{"formula": "WC-type TaN", "case": "-3.6% (10-10) biaxial strain", "xc": "HSE03", "remark": "doubtful", "calculated minimum direct energy gap [eV]": 0.672}
{"formula": "Sr2TeSeV4O16", "sg": "C2/m", "case": "ε_[100] = +0.5%, uniaxial", "xc": "r2SCAN meta-GGA", "average electron effective mass [m₀]": 1.12}